Computed values

formula, symmetry, system, functional, remark, formation energy E_f [eV]
GeIn3SbSe7, No. 156, "neutral selenium vacancy (V_Se) (site 4 of 7), 36-atom supercell, referenced to the pure elements", rVV10, -, 1.74
BNbO4, I41/amd, "neutral O vacancy, 36-atom cell, from the pure elements", r²SCAN, doubtful: it includes the strain energy of another functional's geometry, 5.20
Si7C3, Cm, "neutral C vacancy (site 3 of 3), 30-atom cell, Si-rich", PBE+D3, doubtful: it includes the strain energy of another functional's geometry, -0.77
eta-Zr4Ru2N, -, "neutral oxygen interstitial defect (O_i), 28-atom supercell, referenced to the pure elements", r²SCAN, -, -5.05